{"compound": "HfN", "space_group": "Fm-3m", "system": "Ar migration by the interstitial mechanism, at rest Ar takes a site of N and pushes that atom out, under 1 bar of Ar, as if the solution stayed dilute and no compound formed", "method": "r2SCAN + harmonic transition-state theory", "remark": "not checked against measurements; the small cell strains the interstitial, raising its energy; the small cell strains the saddle, raising its energy; one saddle of the network is mostly a move of host atoms, with an assumed prefactor", "base-10 logarithm of the permeability in atoms per meter per second at 100 °C": -200.7, "base-10 logarithm of the permeability in atoms per meter per second at 400 °C": -104.3, "base-10 logarithm of the permeability in atoms per meter per second at 800 °C": -59.6}
{"compound": "tetragonal Al1 N2 Ti1", "space_group": "I41/amd", "system": "Ar hopping between interstitial positions, resting configuration: Ar substituting for N, displaced N atom pushed off its site, maximum-diffusivity direction within the (001) plane, P_Ar = 1 bar, dilute solution assumed, no compound formed", "method": "r2SCAN + harmonic transition-state theory", "remark": "not checked against measurements; the small cell strains the interstitial, raising its energy; the small cell strains the saddle, raising its energy", "base-10 logarithm of the permeability in atoms per meter per second at 100 °C": -210.2, "base-10 logarithm of the permeability in atoms per meter per second at 400 °C": -109.9, "base-10 logarithm of the permeability in atoms per meter per second at 800 °C": -63.3}
{"compound": "cubic molybdenum", "space_group": "Im-3m", "system": "I hopping between interstitial positions, at 1 bar I2, assuming a dilute solution and no compound formation", "method": "r2SCAN + harmonic transition-state theory", "remark": "not checked against measurements; the small cell strains the interstitial, raising its energy; the small cell strains the saddle, raising its energy", "base-10 logarithm of the permeability in atoms per meter per second at 100 °C": -140.0, "base-10 logarithm of the permeability in atoms per meter per second at 400 °C": -70.2, "base-10 logarithm of the permeability in atoms per meter per second at 800 °C": -37.8}
{"compound": "cubic nickel", "space_group": "Fm-3m", "system": "B hopping between interstitial positions, FM, p_B2H6 = p_H2 = 1 bar, dilute approx., compound phases excluded", "method": "RPBE + harmonic transition-state theory", "remark": "this method missed its lab check on diffusivities; beyond the dilute limit, so only a formal value", "base-10 logarithm of the permeability in atoms per meter per second at 100 °C": 8.5, "base-10 logarithm of the permeability in atoms per meter per second at 400 °C": 17.4, "base-10 logarithm of the permeability in atoms per meter per second at 800 °C": 21.6}
{"compound": "Ti2AlC", "space_group": "P63/mmc", "system": "Cl migration by the interstitial mechanism, in the fastest direction, within the (001) plane, under 1 bar each of HCl and H2, as if the solution stayed dilute and no compound formed", "method": "r2SCAN + harmonic transition-state theory", "remark": "not checked against measurements; one saddle of the network is mostly a move of host atoms, with an assumed prefactor; a lower path may have been missed", "base-10 logarithm of the permeability in atoms per meter per second at 100 °C": -20.8, "base-10 logarithm of the permeability in atoms per meter per second at 400 °C": -3.7, "base-10 logarithm of the permeability in atoms per meter per second at 800 °C": 4.4}
{"compound": "hexagonal niobium diboride", "space_group": "P6/mmm", "system": "Cl hopping between interstitial positions, along [001], the fastest diffusion direction, p(HCl) = p(H2) = 1 bar, assuming a dilute solution and no compound formation", "method": "r2SCAN + harmonic transition-state theory", "remark": "not checked against measurements; the real crystal is probably full of vacancies, unlike this ideal one; the small cell strains the interstitial, raising its energy; the small cell strains the saddle, raising its energy", "base-10 logarithm of the permeability in atoms per meter per second at 100 °C": -158.9, "base-10 logarithm of the permeability in atoms per meter per second at 400 °C": -80.5, "base-10 logarithm of the permeability in atoms per meter per second at 800 °C": -44.1}